First-principles data

Cs8Mo3O12(AsO4) (space group P21)
functional: r2SCAN+U
remark: the magnetic order is undecided
total magnetic moment per atom: 0.0 μB per atom

K6Pt2Au(HSO3)(SO3)3Cl4 (space group P1)
functional: r²SCAN
total magnetic moment per atom: 0.0 μB per atom

intermetallic Y2Ir3Al9 (space group Cmcm)
functional: r²SCAN
total magnetic moment per atom: 0.0 μB per atom

AcCl3 (actinium chloride) (space group P63/m)
functional: r2SCAN+rVV10
total magnetic moment per atom: 0.0 μB per atom

K2Mg2(SO4)3 (sulfate of potash magnesia) (space group P213)
functional: r²SCAN
total magnetic moment per atom: 0.0 μB per atom

Ti3HBr5 (space group Cm)
functional: rev-vdW-DF2
total magnetic moment per atom: 0.0 μB per atom

Ti4Al2Bi (space group Fmmm)
functional: r²SCAN
total magnetic moment per atom: 0.6 μB per atom

Ga2ZrSe2S2 (space group P3m1)
functional: HSE
total magnetic moment per atom: 0.0 μB per atom

TiGe6NbMoF24 (space group C2/c)
functional: r2SCAN+U+rVV10
remark: the magnetic order is undecided
total magnetic moment per atom: 0.1 μB per atom

magnesium beryllium vanadium oxide (Mg32BeV7O40) (space group P4/m)
functional: r2SCAN+U
remark: the magnetic order is undecided
total magnetic moment per atom: 0.0 μB per atom

SrMo2Si2C (space group P4/mmm)
functional: r²SCAN
total magnetic moment per atom: 0.0 μB per atom

Zr2O (space group Pnnm)
functional: r²SCAN
total magnetic moment per atom: 0.0 μB per atom